{"compound": "LaYTi₂O₅S₂", "space_group": "No. 107", "method": "r2SCANh", "heat of formation [eV/atom]": -3.23}
{"compound": "SrAl₂O(BO₃)₂", "space_group": "No. 182", "method": "r2SCAN", "heat of formation [eV/atom]": -3.06}